Computed values

At the HSE06 level, the vacancy-Si pair (V_O–Si_Zr) in monoclinic ZrO₂ (charge -1, spin 1/2, on the O site with 3 Zr at a mean 2.09 Å, about C1 symmetry, nucleus: O with 1 Si at 1.72 Å and 2 Zr at 2.11 to 2.15 Å, 1.72 Å from the atom with the most spin) shows an isotropic ¹⁷O HFCC of -7.44 MHz, a ¹⁷O dipolar hyperfine coupling T (A∥ = a_iso + 2T) of -2.02 MHz, an oxygen-17 quadrupole coupling constant (QCC) of -2.44 MHz, a quadrupole asymmetry parameter of 0.87, an integrated spin magnetization in the atom's Voronoi volume of 0.028 electrons and a spin-up minus spin-down s occupation in the atom's PAW sphere of 0.001 electrons.